Simulation summary

Crystal  Space group  Theory  Result
BaGe (barium monogermanide)  Cmcm, no. 63  r2SCAN  mean on site force constant (Ba) 54 N/m; mean on site force constant (Ge) 70 N/m
CrSi2  Fddd  r2SCAN  mean on site force constant (Cr) 294 N/m; mean on site force constant (Si) 209 N/m
MgMnAsO6  P-31c  r2SCAN+U  mean on site force constant (Mg) 110 N/m; mean on site force constant (Mn) 405 N/m; mean on site force constant (As) 352 N/m; mean on site force constant (O) 238 N/m
CaMgIn2  Fm-3m  r2SCAN  mean on site force constant (Ca) 69 N/m; mean on site force constant (Mg) 39 N/m; mean on site force constant (In) 52 N/m
Zn2GeAs4  Pnma, no. 62  r2SCAN  mean on site force constant (Zn) 79 N/m; mean on site force constant (Ge) 188 N/m; mean on site force constant (As) 155 N/m
θ-alumina  C2/m, no. 12  r2SCAN  mean on site force constant (Al) 386 N/m; mean on site force constant (O) 307 N/m
AuO  C2/c, no. 15  r2SCAN  mean on site force constant (Au) 316 N/m; mean on site force constant (O) 241 N/m
stillwellite-type BaBAsO5  -  r2SCAN  mean on site force constant (Ba) 99 N/m; mean on site force constant (B) 450 N/m; mean on site force constant (As) 816 N/m; mean on site force constant (O) 306 N/m
Sr3GaRhO6  R-3c, no. 167  r2SCAN  mean on site force constant (Sr) 127 N/m; mean on site force constant (Ga) 195 N/m; mean on site force constant (Rh) 580 N/m; mean on site force constant (O) 169 N/m
ordered Ba0.5Sr0.5MgSi  P4mm, no. 99  r2SCAN  mean on site force constant (Ba) 65 N/m; mean on site force constant (Sr) 50 N/m; mean on site force constant (Mg) 73 N/m; mean on site force constant (Si) 78 N/m
RhNbO4  P2/c, no. 13  r2SCAN  mean on site force constant (Rh) 463 N/m; mean on site force constant (Nb) 386 N/m; mean on site force constant (O) 230 N/m
AuAlSe2  P42/m, no. 84  r2SCAN+rVV10  mean on site force constant (Au) 109 N/m; mean on site force constant (Al) 157 N/m; mean on site force constant (Se) 148 N/m